| Crystal | Space group | Case | Theory | Remark | Result | measured |
|---|---|---|---|---|---|---|
| wurtzite BeO | - | Au$_{Be}$ defect | r²SCAN with HSE06 band edges | spin-orbit coupling matters here, and is left out; less sure for a partly filled d or f shell; an unsure finite-size correction; the host's gap may be too narrow; this method missed its lab check | (2+/+) defect level above the top of the valence band 1.16 eV; (2+/+) defect level below the bottom of the conduction band 8.40 eV; (-/3-) defect level above the top of the valence band 7.94 eV; (-/3-) defect level below the bottom of the conduction band 1.63 eV | - |
| Hf-substitutional Fe in freestanding ML 1T-HfS$_{2}$ | - | - | dielectric-dependent range-separated hybrid r²SCAN | a charge is only barely stable; such values missed their lab check | (+/0) defect level above the top of the valence band 0.36 eV; (+/0) defect level below the bottom of the conduction band 2.70 eV; vacuum-aligned ε(+1/0) -7.14 eV | - |
| CF substituting for S in freestanding monolayer 2H-WS$_{2}$ | - | - | dielectric-dependent range-separated hybrid r²SCAN | such values missed their lab check | (0/-) defect level above the top of the valence band 1.00 eV; (0/-) defect level below the bottom of the conduction band 1.93 eV; vacuum-aligned ε(0/-1) -5.43 eV | - |
| HfSiO4 | I41/amd | La on Hf's site next to N on O's site, in its lowest form at each charge | DD-r²SCAN | the pair may not be bound; not checked against measurements | (-/2-) defect level above the top of the valence band 3.97 eV; rate of change with pressure of E$_{T}$ − E$_{V}$ for the (-1/-2) level 9 meV/GPa; pressure coefficient of the energy separation from the (-1/-2) level up to the CBM 15 meV/GPa | - |
| Si | - | Al$_{Si}$-Se$_{Si}$ associate, minimum-energy configuration at every charge state | HSE | - | (+/0) defect level above the top of the valence band 0.91 eV; rate of change with pressure of E$_{T}$ − E$_{V}$ for the (+1/0) level -5 meV/GPa; pressure coefficient of the energy separation from the (+1/0) level up to the CBM -13 meV/GPa | - |
| interstitial Mo in amorphous Ta$_{3}$N$_{5}$ | - | averaged over cells with only the lowest-energy site of each counted | r²SCAN | not checked against measurements; a learned potential made the glass | (6+/4+) defect level above the top of the valence band 1.11 eV; (4+/2+) defect level above the top of the valence band 1.22 eV | - |
| diamond-cubic Ge | Fd-3m | C on Ge's site next to N on Ge's site, net spin 1 μB at charge 0 and 0 μB at charge -1 | HISS | this method missed its lab check | (0/-) defect level above the top of the valence band 0.59 eV; (0/-) defect level below the bottom of the conduction band 0.47 eV | - |
| beta-Ga$_{2}$O$_{3}$ | C2/m | Mg$_{Ga}$-Zn$_{Ga}$ associate, minimum-energy configuration at every charge state | HSE | the pair may not be bound; its two charges lie on unlike sites or axes; not checked against measurements | (-/2-) defect level above the top of the valence band 1.60 eV; rate of change with pressure of E$_{T}$ − E$_{V}$ for the (-1/-2) level 0 meV/GPa; pressure coefficient of the energy separation from the (-1/-2) level up to the CBM 47 meV/GPa | - |
| SeZn | - | Sn$_{Zn}$ defect, total spin moment of 0 μB in the +2 charge state and 1 μB in the +1 charge state | DD-r²SCAN | - | (2+/+) defect level above the top of the valence band 1.35 eV; (2+/+) defect level below the bottom of the conduction band 1.46 eV | - |
| β-CSi | - | W$_{Si}$ defect, total spin moment of 1 μB in the +1 charge state and 2 μB in the 0 charge state | HSE | - | (+/0) defect level above the top of the valence band 1.76 eV; (+/0) defect level below the bottom of the conduction band 0.46 eV | CSi (4H, P63mc): defect level below the conduction band = 1.45 eV (for W, deep donor (+/0), approximate optical photoionization threshold, photo-induced absorption threshold) |
| Ir_i in a-SiBCN:H (8% H) | - | averaged over cells with only the lowest-energy site of each counted | r²SCAN+rVV10 on r²SCAN geometries | not checked against measurements; the glass is a bond-switching model; the guest binds to a flaw of the glass in some cells; an electronic state is unsure; a charge between them is left out, as it didn't stay on the guest | (+/-) defect level above the top of the valence band 0.99 eV | - |
| alpha-quartz SiO2 | P3221 | C on Si's site next to interstitial F, net spin 0 μB at charge +1 and 1 μB at charge 0 | HISS | the same atoms are lower as another defect; it has rearranged away from the named sites; this method missed its lab check | (+/0) defect level above the top of the valence band 3.64 eV; (+/0) defect level below the bottom of the conduction band 5.33 eV | - |
| A-La$_{2}$O$_{3}$ | - | Zr$_{La}$-H$_{i}$ associate, minimum-energy configuration at every charge state | HSE | not checked against measurements | (2+/0) defect level above the top of the valence band 3.36 eV; rate of change with pressure of E$_{T}$ − E$_{V}$ for the (+2/0) level 0 meV/GPa; pressure coefficient of the energy separation from the (+2/0) level up to the CBM 5 meV/GPa | - |
| OH on Se's site in free-standing monolayer SnSe (puckered) | - | - | r²SCAN+rVV10 | one charge is never the lowest in HSE06 (negative U); such values missed their lab check | (+/0) defect level above the top of the valence band 0.96 eV; (+/0) defect level below the bottom of the conduction band 0.43 eV; vacuum-aligned ε(+1/0) -3.69 eV; (0/-) defect level above the top of the valence band 0.78 eV; (0/-) defect level below the bottom of the conduction band 0.60 eV; vacuum-aligned ε(0/-1) -3.87 eV | - |
| CN$_{4}$Si$_{2}$ | Aea2 | Ti$_{C}$ defect | HSE | less sure for a partly filled d or f shell; the host's gap may be too narrow; this method missed its lab check | (+/0) defect level above the top of the valence band 1.50 eV; (+/0) defect level below the bottom of the conduction band 4.28 eV | - |
| MgO | - | Hf$_{Mg}$ defect, total spin moment of 0 μB in the +2 charge state and 1 μB in the +1 charge state | r²SCAN | this method missed its lab check | (2+/+) defect level above the top of the valence band 4.79 eV; (2+/+) defect level below the bottom of the conduction band 0.90 eV | - |